First-principles data

rev-vdW-DF2 predicts that the elementary step SiH₂OCH(CH₂N(CH₃)₂)(CH₃)* → dmap* + SiH₂* on NiSi(111) with Ni/Si termination (dmap: 1-dimethylamino-2-propoxide) (remark: this method missed its lab check) has an activation barrier from the adsorbed reactant of 0.13 eV.
PBE0-D3(BJ) gives the gas-phase reaction Ga(dmap) + H2O → Ga(OH) + Hdmap (dmap: 1-dimethylamino-2-propoxo) a magnitude of the transition state's imaginary frequency of 764 cm-1, a O-H distance in the transition state (breaking bond) of 1.198 Å, a Ga-O distance in the transition state (breaking bond) of 2.159 Å, a O-H distance in the transition state (forming bond) of 1.213 Å and a Ga-O distance in the transition state (forming bond) of 2.165 Å.
DD-r2SCAN + one-dimensional multiphonon theory with HSE06 coupling predicts that the Hg(Si) defect in zinc-blende Si₀.₅Ge₀.₅ (an ordered alloy, net spin 2 μB at charge 0 and 1 μB at charge -1) (remark: the spin is unsure; from an extrapolated curve; other routes probably dominate; such values missed their lab check badly, and real capture can be far faster) has a direct multiphonon capture cross-section at 300 K (hole capture at charge -1) of 2.7e-18 cm².
PBE0-D3(BJ)/SMD//B3LYP-D4 with 12 explicit outer waters predicts that the reaction [Ru(NO₃)(H₂O)₅]⁺(aq) ⇌ [Ru(NO₃)(OH)(H₂O)₄](aq) + H⁺(aq) (ligand, in any protonation state: nitrate) (remark: the same calculation in ωB97M-V/SMD missed its lab check; the method's mean absolute error on like measurements is 2.2 log units) has a pKa at 25 °C of 8.8.
r2SCAN predicts that an O atom (bonded to 2 Ga and 1 Zn; 3.75 Å from the defect) at an O vacancy holding one H (charge +1; as H on metal; the missing O was bonded to 3 Ga; nearest metals Ga at 1.7 Å, Ga at 1.8 Å, Ga at 2.2 Å, Ga at 3.5 Å and Ga at 3.5 Å) in Ga-Zn-O in the amorphous phase (Ga:Zn at. ratio 5:1) (remark: not checked against measurements; a learned potential made the glass; without the cell's charged background, about 0.2 eV higher per unit of positive charge; with the core hole its sign may differ) has an initial-state O 1s binding-energy shift (relative to its element's mean in the defect-free film) of 0.23 eV and an initial-state O 1s binding-energy shift (relative to the same atom without the defect) of 0.06 eV.
ωB97M-V//ωB97X-D3(BJ) gives the gas-phase dissociative ionization e⁻ + Rh(MeCp)(CO)2 → Rh(MeCp)(CO) + CO⁺ + 2 e⁻ (remark: not checked against measurements; a ground state's spin is unsure) a thermochemical threshold energy at 0 K of 16.31 eV.
TASK predicts that an O vacancy near the interface of SiO2 on the polar faces of 4H-SiC (1.7 Å into the amorphous SiO2 from interface 2, the C face, (000-1), of 4H-SiC against SiO2, at a site bonded to 2 Si) (remark: one site in one model; the same calculation in HSE06 missed its lab check) has an effective correlation energy U (charge +1) of -0.19 eV, an effective correlation energy U (charge 0) of 1.54 eV and an effective correlation energy U (charge -1) of 1.59 eV.
ωB97X-D3(BJ) predicts that gaseous AlH(NCO)⁺ (singlet, cation of: hydrido(isocyanato)aluminium) has a Al-H distance of 1.540 Å, a Al-N distance of 1.676 Å and a H-Al-N angle of 180 degrees.
r2SCAN ΔSCF on r2SCAN+rVV10 geometries gives a Hf atom (in Cl3Hf; bonded to 3 Cl, and to 2 O of the surface) of the adsorbed product of the step O-H* + HfCl4 → O-HfCl3* + HCl on hydroxylated wz-ZnO(0001) (5.6 μ-OH nm⁻²) (coverage 0.92 per nm²) (remark: not checked against measurements; the slab has an unscreened polarization field; the product may have lower forms; less sure for a transition metal in a compound) a core-level Hf 4f7/2 binding-energy shift (relative to Hf bonded to 4 Cl in gaseous HfCl4) of -4.94 eV, an initial-state part of the Hf 4f7/2 shift (relative to Hf bonded to 4 Cl in gaseous HfCl4) of -3.86 eV and a final-state (screening) part of the Hf 4f7/2 shift (relative to Hf bonded to 4 Cl in gaseous HfCl4) of -1.08 eV.
r2SCAN gives vacancy-mediated Co diffusion in hafnium nitride (Fm-3m) (on Hf's site, paired with a vacancy of Hf) (remark: this method missed its lab check) an activation energy of diffusion at a fixed vacancy concentration of 3.34 eV.
r2SCAN ΔSCF on r2SCAN+rVV10 geometries predicts that a Si atom (in C3H9Si; bonded to 3 C, and to 3 Mo of the surface) of the adsorbed product of the step SiHMe3 → SiMe3* + H* on clean (110) surface of molybdenum (coverage 0.89 per nm²) (remark: its lab check passed, but had no case like this; the product may have lower forms) has a core-level Si 2p3/2 binding energy (from the Fermi level, calibrated to one measured line) of 99.79 eV.
ωB97X-D3(BJ) gives gaseous InEt3⁺ (doublet, cation of: triethylindium) a zero-point energy of 5.267 eV.